Computed values

trigonal As2SiSn (P3m1) / DFT-LDA / density of states within about 0.2 eV of the Fermi level: 0.410 states/eV per atom / mean Fermi velocity: 5.655 10⁵ m/s
monoclinic PtSe4Zr (P2/m), P = 2 GPa / GFN1-xTB (tight binding) (remark: doubtful: it relaxed to a cell whose proportions differ from the given one's by over 8%) / density of states within about 0.2 eV of the Fermi level: 0.175 states/eV per atom
tetragonal MoN2Zr (P4/mmm) / AM05 / density of states within about 0.2 eV of the Fermi level: 0.624 states/eV per atom / mean Fermi velocity: 5.323 10⁵ m/s
monoclinic Co2Ge4NiZr (Pm), in the ZrPt2NiGe4 lattice / r2SCAN meta-GGA / density of states within about 0.2 eV of the Fermi level: 0.555 states/eV per atom
LiAlPCl (R3m), on the lattice of LiAlPBr / DFT-LDA / density of states within about 0.2 eV of the Fermi level: 0.440 states/eV per atom / mean Fermi velocity: 2.239 10⁵ m/s
Au3In3Sb2 (Pmm2) / PW91 / density of states within about 0.2 eV of the Fermi level: 0.452 states/eV per atom
cubic AlCMn3 (Pm-3m), P = 2.5 GPa / r2SCAN meta-GGA / density of states within about 0.2 eV of the Fermi level: 0.557 states/eV per atom / spin polarisation near the Fermi level: -36.60 % / largest spin moment on one atom: 3.174 μB; vs measured: AlCMn3 (perovskite type, Pm-3m) at ambient pressure: ordered moment = 1.25 μB (for Mn)
rhombohedral Mo3Ru5 (R32) / DFT (PBEsol) (remark: doubtful) / density of states within about 0.2 eV of the Fermi level: 0.997 states/eV per atom
trigonal Ni2PdSi3Zr3 (P3m1) / DFT-LDA / density of states within about 0.2 eV of the Fermi level: 0.570 states/eV per atom
NaCl-type yttrium monoselenide / DFT (PBEsol) / density of states within about 0.2 eV of the Fermi level: 0.494 states/eV per atom / mean Fermi velocity: 8.502 10⁵ m/s / shear modulus (Hill average): 34.53 GPa / Young's modulus (Hill average): 91.54 GPa / elastic constant C11: 218.2 GPa / elastic constant C12: 22.15 GPa
tetragonal CuKMoN2 (P-4m2) / DFT (PBE) (remark: doubtful) / density of states within about 0.2 eV of the Fermi level: 0.576 states/eV per atom
ZrN (F-43m) / DFT-LDA / density of states within about 0.2 eV of the Fermi level: 0.349 states/eV per atom / mean Fermi velocity: 6.640 10⁵ m/s
VSiC2 (P3m1) / rSCAN / density of states within about 0.2 eV of the Fermi level: 0.370 states/eV per atom
trigonal MoReS2Se2 (P3m1) / WC / density of states within about 0.2 eV of the Fermi level: 0.474 states/eV per atom
CoNi3Ge2Si2 (Pm), +4.5% biaxial strain in the (001) plane / DFT (PBE) / density of states within about 0.2 eV of the Fermi level: 0.353 states/eV per atom
B1 hafnium mononitride / LAK / density of states within about 0.2 eV of the Fermi level: 0.303 states/eV per atom / mean Fermi velocity: 10.88 10⁵ m/s